We ran harmonic transition-state theory on rev-vdW-DF2 on the dissociation of adsorbed CHCHCHCHC into adsorbed CHCCHCHC and H on W(110) (remark: this method missed its lab check on barriers) and found that its log10 of the forward rate constant in s⁻¹ (200 °C) is 10.7, its log10 of the forward rate constant in s⁻¹ (300 °C) is 11.1, its log10 of the forward rate constant in s⁻¹ (400 °C) is 11.3 and its log10 of the backward rate constant in s⁻¹ (300 °C, per site at unit coverages) is 2.8.
When PH(ad) → H(ad) + P(ad) on IrSi(011) (Si termination, b < a < c) is calculated with harmonic transition-state theory on optB88-vdW//rev-vdW-DF2 (remark: the same calculation in rev-vdW-DF2 missed its lab check on barriers), the log10 of the forward rate constant in s⁻¹ (200 °C) is 10.2, the log10 of the forward rate constant in s⁻¹ (300 °C) is 10.7, the log10 of the forward rate constant in s⁻¹ (400 °C) is 11.0 and the log10 of the backward rate constant in s⁻¹ (300 °C, per site at unit coverages) is 12.3.
We ran harmonic transition-state theory on optB88-vdW//rev-vdW-DF2 on H atom transfer from adsorbed CH4 to the Al-terminated θ-CuAl2(001) surface, leaving CH3* (remark: the same calculation in rev-vdW-DF2 missed its lab check on barriers) and found that its log10 of the forward rate constant in s⁻¹ (200 °C) is -3.8, its log10 of the forward rate constant in s⁻¹ (300 °C) is -1.3, its log10 of the forward rate constant in s⁻¹ (400 °C) is 0.4, its log10 of the backward rate constant in s⁻¹ (300 °C, per site at unit coverages) is 0.9 and its log10 of the reaction probability per collision from the gas (300 °C) is -12.4.
When the dissociation of adsorbed MoF5 into adsorbed MoF4 and F on Mo(321) is calculated with harmonic transition-state theory on RPBE//rev-vdW-DF2 (remark: it probably has a faster way to split), the log10 of the forward rate constant in s⁻¹ (200 °C) is 12.4, the log10 of the forward rate constant in s⁻¹ (300 °C) is 12.4, the log10 of the forward rate constant in s⁻¹ (400 °C) is 12.4, the log10 of the backward rate constant in s⁻¹ (300 °C, per site at unit coverages) is 0.0 and the log10 of the reaction probability per collision from the gas (300 °C) is 0.0.
We ran harmonic transition-state theory on r2SCAN+rVV10//rev-vdW-DF2 on SiCl2I(ads) → SiCl2(ads) + I(ads) on Si-terminated C54-phase TiSi2(111) (remark: the same calculation in rev-vdW-DF2 missed its lab check on barriers) and found that its log10 of the forward rate constant in s⁻¹ (200 °C) is 11.6, its log10 of the forward rate constant in s⁻¹ (300 °C) is 11.8, its log10 of the forward rate constant in s⁻¹ (400 °C) is 11.9 and its log10 of the backward rate constant in s⁻¹ (300 °C, per site at unit coverages) is 9.8.
We ran harmonic transition-state theory on optB88-vdW//rev-vdW-DF2 on the reaction cyclo[CCHCHCHCHCH]* + O* → cyclo[CCCHCHCHCH]* + OH* on Ir(111) (remark: the same calculation in rev-vdW-DF2 missed its lab check on barriers) and found that its log10 of the forward rate constant in s⁻¹ (200 °C, per site at unit coverages) is -2.3, its log10 of the forward rate constant in s⁻¹ (300 °C, per site at unit coverages) is 0.5, its log10 of the forward rate constant in s⁻¹ (400 °C, per site at unit coverages) is 2.5 and its log10 of the backward rate constant in s⁻¹ (300 °C, per site at unit coverages) is 2.1.
We ran harmonic transition-state theory on optB88-vdW//rev-vdW-DF2 on SiFI2* → SiI2* + F* on the Si-terminated CoSi2(111) surface (remark: the same calculation in rev-vdW-DF2 missed its lab check on barriers) and found that its log10 of the forward rate constant in s⁻¹ (200 °C) is 7.5, its log10 of the forward rate constant in s⁻¹ (300 °C) is 8.4, its log10 of the forward rate constant in s⁻¹ (400 °C) is 9.0 and its log10 of the backward rate constant in s⁻¹ (300 °C, per site at unit coverages) is 9.8.
We ran harmonic transition-state theory on optB88-vdW//rev-vdW-DF2 on CH3C(C)CH3* → CH3C(C)CH2* + H* on the Si-terminated TaSi2(10-12) surface (remark: the same calculation in rev-vdW-DF2 missed its lab check on barriers) and found that its log10 of the forward rate constant in s⁻¹ (200 °C) is 6.4, its log10 of the forward rate constant in s⁻¹ (300 °C) is 7.7 and its log10 of the forward rate constant in s⁻¹ (400 °C) is 8.6.
We ran harmonic transition-state theory on rev-vdW-DF2 on Al–acac cleavage in Al(CH3CH(CH2)CH3)(acac)* forming Al(CH3CH(CH2)CH3)* and acac* on the Al/Ir-terminated (110) surface of IrAl (acac: acetylacetonate) (remark: this method missed its lab check on barriers; the saddle has no imaginary mode on a rigid slab; the surface itself rearranges) and found that its log10 of the forward rate constant in s⁻¹ (200 °C) is -1.5, its log10 of the forward rate constant in s⁻¹ (300 °C) is 1.1, its log10 of the forward rate constant in s⁻¹ (400 °C) is 2.9 and its log10 of the backward rate constant in s⁻¹ (300 °C, per site at unit coverages) is 7.6.
We ran harmonic transition-state theory on optB88-vdW//rev-vdW-DF2 on adsorbed SiH4 + adsorbed Br → adsorbed SiH3 + adsorbed HBr on Si-terminated Mo3Si(110) (remark: the same calculation in rev-vdW-DF2 missed its lab check on barriers) and found that its log10 of the forward rate constant in s⁻¹ (200 °C, per site at unit coverages) is -1.1, its log10 of the forward rate constant in s⁻¹ (300 °C, per site at unit coverages) is 1.4, its log10 of the forward rate constant in s⁻¹ (400 °C, per site at unit coverages) is 3.1 and its log10 of the backward rate constant in s⁻¹ (300 °C, per site at unit coverages) is 10.5.
When the CH3CHCH2_ads → CH3CHCH_ads + H_ads step on the Ru/Si-terminated surface of CsCl-type RuSi(110) is calculated with harmonic transition-state theory on optB88-vdW//rev-vdW-DF2 (remark: the same calculation in rev-vdW-DF2 missed its lab check on barriers), the log10 of the forward rate constant in s⁻¹ (200 °C) is 4.4, the log10 of the forward rate constant in s⁻¹ (300 °C) is 5.9, the log10 of the forward rate constant in s⁻¹ (400 °C) is 7.0, the log10 of the backward rate constant in s⁻¹ (300 °C, per site at unit coverages) is 7.7 and the log10 of the reaction probability per collision from the gas (300 °C) is -4.1.
When the reaction NH2NH* → NH2* + NH* on N/Ti-terminated TiN(100) is calculated with harmonic transition-state theory on RPBE//rev-vdW-DF2, the log10 of the forward rate constant in s⁻¹ (200 °C) is 5.4, the log10 of the forward rate constant in s⁻¹ (300 °C) is 6.9, the log10 of the forward rate constant in s⁻¹ (400 °C) is 7.9 and the log10 of the backward rate constant in s⁻¹ (300 °C, per site at unit coverages) is -3.6.
We ran harmonic transition-state theory on r2SCAN+rVV10//rev-vdW-DF2 on the dissociation of adsorbed CH3CH2CH2CH3 into adsorbed CH3CH2CH2CH2 and H on Ru(10-11) (remark: the same calculation in rev-vdW-DF2 missed its lab check on barriers) and found that its log10 of the forward rate constant in s⁻¹ (200 °C) is 7.5, its log10 of the forward rate constant in s⁻¹ (300 °C) is 8.3, its log10 of the forward rate constant in s⁻¹ (400 °C) is 8.9, its log10 of the backward rate constant in s⁻¹ (300 °C, per site at unit coverages) is 2.4 and its log10 of the reaction probability per collision from the gas (300 °C) is -0.8.
We ran harmonic transition-state theory on rev-vdW-DF2 on SiCl2N(CH3)2* → SiClN(CH3)2* + Cl* on Si-terminated TiSi(210) (b < c < a) (remark: this method missed its lab check on barriers) and found that its log10 of the forward rate constant in s⁻¹ (200 °C) is 12.5, its log10 of the forward rate constant in s⁻¹ (300 °C) is 12.5, its log10 of the forward rate constant in s⁻¹ (400 °C) is 12.5 and its log10 of the backward rate constant in s⁻¹ (300 °C, per site at unit coverages) is 10.6.
When the reaction Al(CH3CH(CH2)CH3)(Cp)* → Al(Cp)* + CH3CH(CH2)CH3* on Al/Rh-terminated RhAl(110) is calculated with harmonic transition-state theory on rev-vdW-DF2 (remark: this method missed its lab check on barriers), the log10 of the forward rate constant in s⁻¹ (200 °C) is 2.8, the log10 of the forward rate constant in s⁻¹ (300 °C) is 4.8, the log10 of the forward rate constant in s⁻¹ (400 °C) is 6.2 and the log10 of the backward rate constant in s⁻¹ (300 °C, per site at unit coverages) is 4.6.
We ran harmonic transition-state theory on rev-vdW-DF2 on the reaction Mo(N(CH3)2)* + H* → Mo* + HN(CH3)2* on Si-terminated Mo5Si3(110) (remark: this method missed its lab check on barriers; only an estimate, as no saddle converged) and found that its log10 of the forward rate constant in s⁻¹ (200 °C, per site at unit coverages) is -5.4, its log10 of the forward rate constant in s⁻¹ (300 °C, per site at unit coverages) is -2.1, its log10 of the forward rate constant in s⁻¹ (400 °C, per site at unit coverages) is 0.2 and its log10 of the backward rate constant in s⁻¹ (300 °C, per site at unit coverages) is 10.3.
When Al(C2H5)F2* → Al(C2H5)F* + F* on the Al-terminated RuAl(100) surface is calculated with harmonic transition-state theory on r2SCAN+rVV10//rev-vdW-DF2 (remark: the same calculation in rev-vdW-DF2 missed its lab check on barriers), the log10 of the forward rate constant in s⁻¹ (200 °C) is -0.3, the log10 of the forward rate constant in s⁻¹ (300 °C) is 2.1, the log10 of the forward rate constant in s⁻¹ (400 °C) is 3.8, the log10 of the backward rate constant in s⁻¹ (300 °C, per site at unit coverages) is 10.3 and the log10 of the reaction probability per collision from the gas (300 °C) is 0.0.
We ran harmonic transition-state theory on rev-vdW-DF2 on the decomposition of HCO* into CH* and O* over Ni/Si-terminated NiSi(010) (lattice constants ordered b < a < c) (remark: this method missed its lab check on barriers) and found that its log10 of the forward rate constant in s⁻¹ (200 °C) is 2.9, its log10 of the forward rate constant in s⁻¹ (300 °C) is 4.8, its log10 of the forward rate constant in s⁻¹ (400 °C) is 6.1 and its log10 of the backward rate constant in s⁻¹ (300 °C, per site at unit coverages) is -5.2.
When Cl transfer from adsorbed SiClOC(CH3)(CHC(CH3)(O)) to the Si-terminated (011) surface of MnP-type RhSi (lattice constants b < a < c) to form SiOC(CH3)(CHC(CH3)(O))* and Cl* is calculated with harmonic transition-state theory on rev-vdW-DF2 (remark: this method missed its lab check on barriers), the log10 of the forward rate constant in s⁻¹ (200 °C) is 7.9, the log10 of the forward rate constant in s⁻¹ (300 °C) is 8.7, the log10 of the forward rate constant in s⁻¹ (400 °C) is 9.3 and the log10 of the backward rate constant in s⁻¹ (300 °C, per site at unit coverages) is 12.1.
When the AlH(CH3)2I + TiI3 → Ti(CH3)I3 + AlH(CH3)I reaction with all species adsorbed on Al-terminated Al3Ti(110) is calculated with harmonic transition-state theory on rev-vdW-DF2 (remark: this method missed its lab check on barriers; a bond is so stretched that an adsorbate may be little more than its pieces), the log10 of the forward rate constant in s⁻¹ (200 °C, per site at unit coverages) is 5.0, the log10 of the forward rate constant in s⁻¹ (300 °C, per site at unit coverages) is 6.1 and the log10 of the forward rate constant in s⁻¹ (400 °C, per site at unit coverages) is 6.9.
When the reaction cyclo[CCHCH2CH2CHCH]* → cyclo[CCHCH2CHCHCH]* + H* on Co(0001) is calculated with harmonic transition-state theory on rev-vdW-DF2 (remark: this method missed its lab check on barriers), the log10 of the forward rate constant in s⁻¹ (200 °C) is 11.3, the log10 of the forward rate constant in s⁻¹ (300 °C) is 11.5, the log10 of the forward rate constant in s⁻¹ (400 °C) is 11.7 and the log10 of the backward rate constant in s⁻¹ (300 °C, per site at unit coverages) is 8.1.
We ran harmonic transition-state theory on optB88-vdW//rev-vdW-DF2 on the reaction AlH(CH3)2* + Ti(CH3)Cl3* → AlH(CH3)2Cl* + Ti(CH3)Cl2* on Al-terminated γ-TiAl(110) (remark: the same calculation in rev-vdW-DF2 missed its lab check on barriers) and found that its log10 of the forward rate constant in s⁻¹ (200 °C, per site at unit coverages) is 4.0, its log10 of the forward rate constant in s⁻¹ (300 °C, per site at unit coverages) is 5.6 and its log10 of the forward rate constant in s⁻¹ (400 °C, per site at unit coverages) is 6.7.
We ran harmonic transition-state theory on RPBE//rev-vdW-DF2 on the reaction SiHN(C(CH3)(NCH3))(CH3)* → SiN(C(CH3)(NCH3))(CH3)* + H* on Sc/Si-terminated ScSi(010) (axes c < a < b) (remark: the program warned about an electronic state) and found that its log10 of the forward rate constant in s⁻¹ (200 °C) is 9.2, its log10 of the forward rate constant in s⁻¹ (300 °C) is 9.9, its log10 of the forward rate constant in s⁻¹ (400 °C) is 10.5 and its log10 of the backward rate constant in s⁻¹ (300 °C, per site at unit coverages) is 7.4.
We ran harmonic transition-state theory on rev-vdW-DF2 on the CH3CH(CH3)NCCH2* fragmentation step giving CH3CH(CH3)N* + CH2C* on a NiAl(110) slab with an Al/Ni mixed termination (remark: this method missed its lab check on barriers) and found that its log10 of the forward rate constant in s⁻¹ (200 °C) is 2.6, its log10 of the forward rate constant in s⁻¹ (300 °C) is 4.4, its log10 of the forward rate constant in s⁻¹ (400 °C) is 5.7, its log10 of the backward rate constant in s⁻¹ (300 °C, per site at unit coverages) is 1.7 and its log10 of the reaction probability per collision from the gas (300 °C) is 0.0.
We ran harmonic transition-state theory on optB88-vdW//rev-vdW-DF2 on the elementary step *SiI + *H → *HI + *Si on the Ni-terminated (100) surface of δ-phase Ni2Si (b < a < c setting) (remark: the same calculation in rev-vdW-DF2 missed its lab check on barriers; a bond is so stretched that an adsorbate may be little more than its pieces; a lower path, on which other bonds change too, may exist) and found that its log10 of the forward rate constant in s⁻¹ (200 °C, per site at unit coverages) is 0.5, its log10 of the forward rate constant in s⁻¹ (300 °C, per site at unit coverages) is 2.6 and its log10 of the forward rate constant in s⁻¹ (400 °C, per site at unit coverages) is 4.1.
When TaF3* → TaF2* + F* on the Al-terminated Al3Ta(110) surface is calculated with harmonic transition-state theory on optB88-vdW//rev-vdW-DF2 (remark: the same calculation in rev-vdW-DF2 missed its lab check on barriers), the log10 of the forward rate constant in s⁻¹ (200 °C) is 9.2, the log10 of the forward rate constant in s⁻¹ (300 °C) is 9.9, the log10 of the forward rate constant in s⁻¹ (400 °C) is 10.4, the log10 of the backward rate constant in s⁻¹ (300 °C, per site at unit coverages) is 11.5 and the log10 of the reaction probability per collision from the gas (300 °C) is 0.0.
We ran harmonic transition-state theory on RPBE//rev-vdW-DF2 on the decomposition of chemisorbed or physisorbed AlClI to surface-bound AlCl and I on Al/Sc-terminated Al3Sc(111) and found that its log10 of the forward rate constant in s⁻¹ (200 °C) is 12.0, its log10 of the forward rate constant in s⁻¹ (300 °C) is 12.1, its log10 of the forward rate constant in s⁻¹ (400 °C) is 12.2 and its log10 of the backward rate constant in s⁻¹ (300 °C, per site at unit coverages) is 9.7.
We ran harmonic transition-state theory on r2SCAN+rVV10//rev-vdW-DF2 on breakdown of Pt(CH2)(CH3) already adsorbed on platinum (111) into Pt(CH3)* and CH2* (remark: the same calculation in rev-vdW-DF2 missed its lab check on barriers) and found that its log10 of the forward rate constant in s⁻¹ (200 °C) is 5.0, its log10 of the forward rate constant in s⁻¹ (300 °C) is 6.3, its log10 of the forward rate constant in s⁻¹ (400 °C) is 7.3 and its log10 of the backward rate constant in s⁻¹ (300 °C, per site at unit coverages) is 9.2.
When the elementary step SiBr2I* → SiBrI* + Br* on Si-terminated MoSi2(10-11) (hexagonal phase) is calculated with harmonic transition-state theory on r2SCAN+rVV10//rev-vdW-DF2 (remark: the same calculation in rev-vdW-DF2 missed its lab check on barriers; the surface itself rearranges), the log10 of the forward rate constant in s⁻¹ (200 °C) is 8.8, the log10 of the forward rate constant in s⁻¹ (300 °C) is 9.5, the log10 of the forward rate constant in s⁻¹ (400 °C) is 10.0 and the log10 of the backward rate constant in s⁻¹ (300 °C, per site at unit coverages) is 1.8.
When CNH(a) → NH(a) + C(a), CoAl(110), Al/Co termination is calculated with harmonic transition-state theory on RPBE//rev-vdW-DF2, the log10 of the forward rate constant in s⁻¹ (200 °C) is -3.3, the log10 of the forward rate constant in s⁻¹ (300 °C) is -0.6, the log10 of the forward rate constant in s⁻¹ (400 °C) is 1.2 and the log10 of the backward rate constant in s⁻¹ (300 °C, per site at unit coverages) is 0.4.
When the reaction Ta(HBr)NBr* → TaNBr* + HBr* on N-terminated ε-TaN(10-11) is calculated with harmonic transition-state theory on optB88-vdW//rev-vdW-DF2 (remark: the same calculation in rev-vdW-DF2 missed its lab check on barriers), the log10 of the forward rate constant in s⁻¹ (200 °C) is 9.9, the log10 of the forward rate constant in s⁻¹ (300 °C) is 10.4, the log10 of the forward rate constant in s⁻¹ (400 °C) is 10.8 and the log10 of the backward rate constant in s⁻¹ (300 °C, per site at unit coverages) is 7.8.
When the reaction CH3C(O)CHCHCHC* → CH2C(O)CHCHCHC* + H* on Rh(211) is calculated with harmonic transition-state theory on r2SCAN+rVV10//rev-vdW-DF2 (remark: the same calculation in rev-vdW-DF2 missed its lab check on barriers; the slab's lower magnetic state isn't used), the log10 of the forward rate constant in s⁻¹ (200 °C) is 8.0, the log10 of the forward rate constant in s⁻¹ (300 °C) is 8.9, the log10 of the forward rate constant in s⁻¹ (400 °C) is 9.5 and the log10 of the backward rate constant in s⁻¹ (300 °C, per site at unit coverages) is 7.2.